GGA-PBEsol gives ordered Mg0.25Cd0.75Se0.25Te0.75 (space group Pmm2) (uniaxial strain ∥ [010]: -1%) (remark: doubtful) a mean electronic relative permittivity of 7.784 and a long-wavelength refractive index (mean over directions) of 2.790.

r2SCAN+SOC predicts that TaNbC (space group Fmmm) has an energy of formation of -0.22 eV/atom.

HSE gives Ca2AlTaO6 (space group Fm-3m) a volume of 11.3 Å³/atom.

CHGNet 0.3.0 (machine-learned potential) gives AlSbO4 (space group P2/c) a volume of 10.3 Å³/atom.

r²SCAN gives BaRaZrSnO6 (space group F-43m) a mean electron mass of 0.45 m_e.

HSE predicts that Ba4BiAsO8 (space group Cmmm) has a theoretical smallest direct gap of 3.083 eV.

HSE gives LaInSeS (space group Pm) a lowest optical phonon at the zone centre (negative if imaginary) of 57.49 cm⁻¹.

GGA-PBEsol gives Al3BN4 (space group P-43m) (under an applied pressure of 3 GPa) a static permittivity of 9.7.

PET-OMat-S (machine-learned potential) gives Ba2SrPbSe4 (space group P2/m) (+1.5% (001) biaxial strain) a volume of 34.5 Å³/atom.

HISS predicts that ZnSnBi2 (space group I-42d) (uniaxial strain ∥ [001]: -1.5%) has a volume of 33.9 Å³/atom.

mBEEF gives TiTa2Nb5 (space group I4/mmm) a density of states within about 0.2 eV of the Fermi level of 1.511 states/eV per atom.

LDA predicts that YFeO3 (space group R-3c) (using the LaFeO3 cell parameters) has a density of states within about 0.2 eV of the Fermi level of 0.760 states/eV per atom, a spin polarisation near the Fermi level of -63.38 % and a largest spin moment on one atom of 2.186 μB.

vdW-DF-cx predicts that HfCr5Ga2 (space group P-4m2) has a density of states within about 0.2 eV of the Fermi level of 0.870 states/eV per atom.

HISS+SOC gives MgNa2SiSe4 (space group I-42m) (using the MgAg2SiSe4 cell parameters) a theoretical band gap of 3.35 eV.

HISS predicts that AgTaO3 (space group C2/m) (+0.8% biaxial strain in the (010) plane) has a theoretical smallest direct gap of 3.962 eV.

N12 gives Rb2AgAuTe2 (space group P-6m2) an energy of formation of -0.57 eV/atom.